Q: What does HSE06-D3(BJ)//r2SCAN+rVV10 give for the reaction N-SiH2(NEt2)* + N → N-SiH(NEt2)* + NH (hydrogen abstraction by a radical; following N-H* + SiH2(NEt2)2 → N-SiH2(NEt2)* + HNEt2; the grafted Si is bonded to one NH of the surface) on β-Si3N4(0001) with 6.0 NH2 and 6.0 NH per nm² (1.50 nm² cell)?
A: The theoretical gap of the thin slab with its surface states (before the step) is 4.20 eV, the highest occupied level of the slab (before the step, relative to vacuum) is -4.97 eV, the lowest unoccupied level of the slab (before the step, relative to vacuum) is -0.77 eV, the theoretical gap of the thin slab with its surface states (at the transition state) is 2.49 eV, the theoretical gap of the thin slab with its surface states (after the step, with any gaseous product gone) is 2.65 eV and the highest occupied level of the slab (after the step, with any gaseous product gone, relative to vacuum) is -4.19 eV.

Q: What does HSE06-D3(BJ)//r2SCAN+rVV10 give for the etch step (*O)2Si(OH)2 + H2O(g) → (*O)Si(OH)3 + *OH (H2O breaking the Si-O back bond, with a neighbouring group of the surface as the proton's relay; once the site has reacted with 1 H2O) on amorphous SiO2 with 4.1 OH per nm² (at the Si that starts bonded to O at 1.62, O at 1.63, O at 1.63 and O at 1.64 Å, whose 1.64 Å bond breaks, 1.45 nm² cell) (remark: one patch of a glass that a learned potential made; one site of one small amorphous model; the surface is metastable, as it has a lower form)?
A: The theoretical gap of the thin slab with its surface states (before the step) is 7.13 eV, the highest occupied level of the slab (before the step, relative to vacuum) is -8.86 eV, the lowest unoccupied level of the slab (before the step, relative to vacuum) is -1.73 eV and the theoretical gap of the thin slab with its surface states (with the products adsorbed) is 7.21 eV.

Q: What does HSE06-D3(BJ)//r2SCAN+rVV10 give for the reaction N-H* + GaMe3 → N-GaMe2* + CH4 (first ligand exchange) on NH2/H-terminated Si(100)-(2×1) (one of each per dimer, all NH2 on the same side of the dimer row) (in-plane supercell area of 1.18 nm²) (remark: its k-points omit Γ, so the gap may be too wide)?
A: The theoretical gap of the thin slab with its surface states (before the step) is 1.96 eV, the highest occupied level of the slab (before the step, relative to vacuum) is -4.82 eV, the lowest unoccupied level of the slab (before the step, relative to vacuum) is -2.85 eV, the theoretical gap of the thin slab with its surface states (at the transition state) is 1.94 eV, the theoretical gap of the thin slab with its surface states (after the step, with any gaseous product gone) is 1.91 eV and the highest occupied level of the slab (after the step, with any gaseous product gone, relative to vacuum) is -5.07 eV.

Q: What does r2SCAN+rVV10 give for the etch step *AlF + HCl(g) → *AlF-Cl + H (on 1 O) (HCl splitting its H-Cl bond) on amorphous Al2O3 slab carrying 7.2 F atoms per nm² of surface (at a site with one Al that starts bonded to F at 1.78, O at 1.80, O at 1.88, O at 1.88 and O at 1.88 Å, 1.11 nm² cell) (remark: a surface atom is also pulled from its site; one patch of a glass that a learned potential made; one site of one small amorphous model; the surface is metastable, as it has a lower form)?
A: The theoretical gap of the thin slab with its surface states (with the products adsorbed) is 4.61 eV.